{"formula": "CdGeS", "sg": "Pmn2_1", "xc": "hybrid DFT (HSE06)", "computed band gap [eV]": 1.05}
{"formula": "Ba4Sr3LaPt2", "sg": "C2", "xc": "DFT (r2SCAN)", "computed band gap [eV]": 0.00}